Calculated properties

Cu$_{2}$MgSiS$_{4}$ (I-42m, no. 121)
functional: r2SCAN+rVV10
total magnetic moment per atom: 0.00 μB per atom

PdZr$_{8}$As$_{4}$Te$_{8}$ (R-3m, no. 166)
functional: DFT (r2SCAN)
total magnetic moment per atom: 0.00 μB per atom

Sn$_{2}$Ge$_{9}$Si$_{2}$ (P222$_{1}$, no. 17)
functional: HSEsol
total magnetic moment per atom: 0.00 μB per atom

GaAs (Pnnm, no. 58)
functional: DFT (r2SCAN)
total magnetic moment per atom: 0.00 μB per atom

Na$_{2}$YScTe$_{4}$ (P-3m1, no. 164)
functional: r2SCAN+rVV10
total magnetic moment per atom: 0.00 μB per atom

CsAl$_{7}$O$_{2}$N$_{6}$ (I-4m2, no. 119)
functional: r2SCAN+rVV10
total magnetic moment per atom: 0.00 μB per atom

CaRh$_{2}$B$_{2}$ (Fddd, no. 70)
functional: DFT (r2SCAN)
total magnetic moment per atom: 0.00 μB per atom

MgSnO2(OH)2 (Pm)
functional: r2SCAN+rVV10
total magnetic moment per atom: 0.00 μB per atom

LaAc$_{2}$V$_{2}$N$_{6}$ (I4/mmm, no. 139)
functional: DFT (r2SCAN)
total magnetic moment per atom: 0.00 μB per atom

LaCu$_{3}$Ti$_{4}$O$_{12}$ (Im-3, no. 204)
functional: DFT (r2SCAN)
remark: the magnetic order is undecided
total magnetic moment per atom: 0.10 μB per atom

HgSe (P-3m1, no. 164)
functional: r2SCAN+rVV10
total magnetic moment per atom: 0.00 μB per atom

Sc$_{7}$Ta$_{2}$N$_{7}$ (R3m, no. 160)
functional: DFT (r2SCAN)
remark: the magnetic order is undecided
total magnetic moment per atom: 0.03 μB per atom